DFT results

Calculations on the reaction O-H* + Ta(NtBu)(NMe2)3 → O-Ta(NtBu)(NMe2)2* + HNMe2 (Ta(NtBu)(NMe2)3 = (tert-butylimido)tris(dimethylamido)tantalum) at a full inhibitor layer of (dimethylamino)trimethylsilane (bound by SiMe3(NMe2) + H* → SiC3H9* + C2H7N; 0.7 per nm²) on methylated amorphous SiO2 (a model of SiOCH), with 2.8 Si-CH3 and 1.4 OH per nm² (1.45 nm² cell, gas at 10 Pa) with transition-state theory on ωB97M-V//r²SCAN+rVV10 (remark: not checked against measurements; one patch of a glass that a learned potential made; the slab may have a lower form; with estimated vibrations) yield an Arrhenius activation energy at 250 °C, relative to the adsorbed state of 0.65 eV, a decadic logarithm of the rate coefficient in s⁻¹ for reaction out of the adsorbed state at 250 °C of 6.3, a log10 of the backward rate constant (s⁻¹) at 250 °C of 3.9 and a log10 of the reaction probability per surface collision at 250 °C of -4.2. With PBEsol + defect scattering theory, we obtain for a Mo vacancy in pentamolybdenum trisilicide (Mo$_{5}$Si$_{3}$) [#140] (the 4b Mo site) (remark: not checked against measurements) a Δρ$_{0}$,avg/c in the dilute limit of 39.7 μΩ cm per at.%. With RPBE//r²SCAN+rVV10, we obtain for the reaction O(g) → O(surface) on TiN(100) slab, initially bare, with O surface coverage of 2.8 atoms per square nanometre (0.71 nm² cell) (remark: not checked against measurements; a rebuilt layer, which a real surface needn't reach) a cumulative average reaction energy up to this coverage, starting from zero of -5.65 eV. Calculations on the ligand-exchange equilibrium [Al(H$_{2}$O)$_{6}$]³⁺ + CO$_{3}$²⁻ ⇄ [Al(HCO$_{3}$)(OH)(H$_{2}$O)$_{4}$]⁺ + H$_{2}$O in aqueous medium (ligand, in any protonation state: carbonate) with r²SCAN-D4/SMD//B3LYP-D4 with 12 explicit outer waters (remark: the same calculation in ωB97M-V/SMD missed its lab check; the method's mean absolute error on like measurements is 1.9 log units) yield a decadic logarithm of the complexation constant at 25 °C of 9.1. Calculations on F on O's site in α-SnO [P4/nmm] (charge +1, atom: O with 4 Sn at 2.15 to 2.26 Å, 3.9 Å from the defect) with r²SCAN ΔSCF (remark: such values missed their lab check) yield an O 1s core-level shift relative to the perfect crystal of 0.33 eV, an initial-state contribution to the O 1s core-level shift relative to the perfect crystal of 0.30 eV and a final-state contribution to the O 1s core-level shift relative to the perfect crystal of 0.03 eV. Calculations on the short-circuited Mo(110)/Pca2_1-Hf$_{0.5}$Zr$_{0.5}$O$_{2}$(001)/Mo(110) heterostructure (8 cation planes thick, ordered alloy, bcc Mo strained to fit the film, abrupt single-domain model, polarization counted from cubic fluorite, with Y in place of all the outermost cations and 1/2 O removed for each outermost cation at its top interface) with r²SCAN+rVV10 (remark: not checked against measurements) yield an interface-averaged electron Schottky barrier in the up-polarized state minus that in the down-polarized state of -1.03 eV, a ΔE (P$_{up}$ state minus P$_{down}$ state) of -0.70 J m-2 and a V$_{TE}$ at which both polarities are equally favorable in energy (first-order estimate) of 0.88 V. Calculations on a Zr dopant on a Dy site in C-type dysprosia (on the 8a site with 6 O neighbours at a mean 2.28 Å) with r²SCAN with HSE06 band edges + a polaron self-interaction correction (remark: this method missed its lab check on levels) yield a zero-phonon energy for hole capture at a centre of charge 0 of 4.50 eV, a structural relaxation energy after a defect of charge 0 captures a hole of 1.02 eV, a mean phonon energy of the q → q + 1 hole-capture transition with q = 0 of 61 meV, a Huang–Rhys factor S (lower bound, hole capture, q = 0) of 16.6, a ΔE$_{b}$ (classical, nonradiative hole capture, q = 0) of 2.96 eV and a spectral width of the emission at T = 300 K (h⁺ capture, initial q = 0) of 0.65 eV. With r²SCAN+rVV10, we obtain for a parallel-stacked WS$_{2}$/MoS$_{2}$/WS$_{2}$ sandwich structure (AbA BcB AbA) (sites lettered from the bottom, anions in capitals, strained to a common lattice) (remark: not checked against measurements) a CBM weight on layer 2 from the bottom of 100 % and a CBM weight on layer 3 from the bottom of 0.00 %. With optB88-vdW on rev-vdW-DF2 geometries, we obtain for an ordered monolayer of the thiol C12H10S (R-SH → RS* + ½ H2, R = biphenyl-4-yl) on pristine (100) facet of Cu (5.26 molecules per nm², 2 per cell) (remark: this kind of calculation missed its lab check; without the metal adatoms that real thiolates bind; such changes were mostly too negative; noisy by about 0.05 eV) a work function shift ΔΦ on coating of -1.52 eV. Calculations on an O atom (neighbours Ga at 1.84 Å (which has 4 O), Zn at 2.00 Å (4 O), Zn at 2.10 Å (5 O), Zn at 2.22 Å (5 O)) in amorphous InGaZnO$_{4}$ (a-InGaZnO$_{4}$) (defect-free, quenched sample 5, 1 eV broadening, energy scale calibrated to ZnO's measured peak) with LAK with a full core hole on r²SCAN geometries (remark: such values missed their lab check; a learned potential made the glass) yield an O K-edge XANES onset energy at σ = 0.25 Mb of 532.28 eV, a centroid energy of the O K-edge absorption spectrum between 528 and 548 eV of 538.47 eV, an energy of the 1st of 3 peaks in the oxygen K-edge X-ray absorption spectrum of 534.4 eV, an O K-edge absorption peak energy (2nd of 3 peaks) of 541.8 eV and an O K-edge absorption peak energy (3rd of 3 peaks) of 545.6 eV. Calculations on Mg substituting for W in free-standing monolayer 2H-WSe$_{2}$ with r²SCAN+rVV10 (remark: not checked against measurements) yield a zero-charge defect formation energy, elemental metal reservoirs hcp Mg and bcc W of 2.35 eV. With CCSD(T)//PBE0-D3(BJ), we obtain for the gas-phase reaction PH2(NHtBu) → PH + tBuNH2 (remark: not checked against measurements) a molar enthalpy of reaction, Δ_rH_m, at 298 K of 196.0 kJ/mol. With r²SCAN+rVV10, we obtain for Si-doped antipolar orthorhombic Pbca Hf$_{0.5}$Zr$_{0.5}$O$_{2}$ with 3.12% of the cation sites occupied by Si (stress-free, one quasi-random Zr16Hf15SiO64 cell) a mean q$_{B}$(Si) of 3.27 e, a mean q$_{B}$(Hf) of 2.73 e, a mean q$_{B}$(Zr) of 2.69 e and a mean q$_{B}$(O) of -1.36 e. Calculations on a Ga atom (neighbours O at 1.82, 1.83 and 1.86 Å; H at 1.73 Å; nearest metal Zn at 2.99 Å; 1.73 Å from the defect) at an O vacancy holding one H (charge -1; as H on metal; the missing O was bonded to 1 In, 1 Ga and 2 Zn; nearest metals Zn at 1.9 Å, Ga at 1.9 Å, Zn at 2.4 Å, In at 3.2 Å and Ga at 3.4 Å) in amorphous 3:1:2 indium-gallium-zinc oxide with LAK ΔSCF on r²SCAN geometries (remark: not checked against measurements; a learned potential made the glass; it may ionize in a larger cell; metals trap two of the electrons, and in HSE06 such forms are almost never as stable as charge +1; without the cell's charged background, about 0.2 eV higher per unit of positive charge) yield a Ga 2p binding energy relative to the average for gallium in the defect-free film of 0.50 eV. Calculations on Sn_S in free-standing puckered monolayer SnS with rev-vdW-DF2 (remark: such values missed their lab check) yield a (0/1+) CTL above the VBM of 0.39 eV, a (0/1+) CTL below the CBM of 1.12 eV, a (+1/0) charge transition level relative to the vacuum level of -4.40 eV, a (1−/0) CTL above the VBM of 1.12 eV, a (1−/0) CTL below the CBM of 0.39 eV and a (0/-1) charge transition level relative to the vacuum level of -3.67 eV. With PBEsol ΔSCF on r²SCAN+rVV10 geometries, we obtain for an N atom (bonded to N, and to Hf of the surface) of intact adsorbed N2O on a-HfO$_{2}$ (6.7 OH/nm²) (coverage 0.84 per nm²) (remark: its lab check passed, but had no case like this; one small patch, and a learned potential made the glass; less sure, as electrons probably drifted into a level that the hole pulls down) a BE(N 1s) relative to E$_{vac}$ of the surface prior to adsorption (single-line experimental calibration) of 406.52 eV. With r²SCAN+rVV10, we obtain for the reaction Si-N + HCl → Si-Cl + H-N of one molecule with one Si-N bond in amorphous SiOCN with 11 at.% H (Si$_{40}$O$_{40}$N$_{18}$C$_{10}$H$_{14}$ model) (at one 1.69 Å bond picked for a low transition state, with the attacked Si bonded to 2 O and 2 N, and the leaving N to 1 H and 2 Si at angles of 117° and 135° to the bond, with the molecule beside it, before it reacts) (remark: the glass is a bond-switching model) a Si–N distance for the scissile bond (attacked to departing atom) of 1.69 Å, a separation between the Si under attack and the incoming molecule's Cl of 3.98 Å, a separation of the migrating hydrogen from the molecule-derived chlorine of 1.30 Å and a separation between the departing nitrogen and the hydrogen being transferred of 4.13 Å. With DFT (PBEsol), we obtain for polar o-HfO$_{2}$ with 6.25% of the cations replaced by Gd and 1.56% of the O sites left vacant as compensation ((111) film at -3% biaxial strain, one quasi-random Hf30Gd2O63 cell) (remark: not checked against measurements; 4f levels left out) a calculated energy gap (counting any defect levels) of 3.3 eV. Calculations on COOH(ads) on F-precovered Ir(111) with an F areal density of 11.6 × 10^14 cm⁻² (1.03 nm² cell) with RPBE//rev-vdW-DF2 (remark: the same calculation in rev-vdW-DF2 missed its lab check on clean surfaces) yield an E$_{form}$ (ref. H$_{2}$O(g), CH$_{4}$(g), H$_{2}$(g)) of 1.59 eV and an adsorption energy penalty vs. the clean surface (positive = weaker binding) of -0.31 eV. With ωB97M-V/C-PCM//B3LYP-D4 with no outer waters and a literature proton hydration energy, we obtain for the aqueous equilibrium C2H5O7P2³⁻ ⇌ C2H4O7P2⁴⁻ + H⁺ (ligand, in any protonation state: 1-hydroxyethane-1,1-diphosphonate) (remark: the same calculation in ωB97M-V/SMD missed its lab check) a −log K$_{a}$ at 25 °C of 29.1. Calculations on the etch step (*Ge)GeCl3 → *GeCl + GeCl2(g) (GeCl2 leaving; once the site has reacted with 2 HCl) on Ge(111), with one Cl on each top Ge atom (1.25 nm² cell) with HSE06-D3(BJ)//r²SCAN+rVV10 (remark: r2SCAN+rVV10 missed its lab check on desorption; includes the strain of a crowded layer) yield a reaction energy including product desorption of 0.10 eV and a desorption energy (E$_{des}$) of the gas-phase product of 0.45 eV. With DFT-LDA, we obtain for tetragonal (P42/nmc) ZrO$_{2}$:Al with Al at a cation-site fraction of 6.25% and compensating V_O at an O-site fraction of 1.56% (clamped to the polar phase's (001) plane at -3% biaxial strain, in its own lowest orientation, one quasi-random Zr30Al2O63 cell) (remark: not checked against measurements) an average high-frequency dielectric constant ε$_{∞}$ of 5.43. With r²SCAN+rVV10, we obtain for Ga-substituted wurtzite Al$_{0.67}$Sc$_{0.33}$N (16.7% cation-site substitution) ((0001) film at -3% biaxial strain, one quasi-random Al24Sc16Ga8N48 cell) a CN_eff(Al) of 4.0, a mean bond distance of Al to its bonded neighbours of 1.884 Å, a CN_eff(Sc) of 4.0, a mean bond distance of Sc to its bonded neighbours of 2.050 Å, a CN_eff(Ga) of 4.0 and a mean bond distance of Ga to its bonded neighbours of 1.941 Å. Calculations on the reaction [C2H2N3]H* + MoCl5 → [C2H2N3]MoCl4* + HCl at a full inhibitor layer of 1,2,4-triazole (bound by triazole + OH* → C2H2N3* + H2O; 2.7 per nm²), less one molecule per cell, on a-Al$_{2}$O$_{3}$ (7.2 OH/nm²) (1.11 nm² cell) with HSE06-D3(BJ)//r²SCAN+rVV10 (remark: not checked against measurements; one patch of a glass that a learned potential made; the slab has a lower form) yield a reaction energy between isolated reactants and isolated products of 1.05 eV.